Simulation summary

HSE06 hybrid DFT predicts that YSc5AlN7 (space group R3m) (-2% uniaxial strain along [1-100]) has a calculated minimum direct energy gap of 1.921 eV, a strain-induced change in total energy of 5.355 meV per atom and a σ (uniaxial, tension positive) of -7.691 GPa.

HISS gives rock-salt ZnS (space group Fm-3m) a calculated minimum direct energy gap of 3.990 eV. Experiment gives ZnS (β, F-43m) a band gap of 3.6 eV (0 K).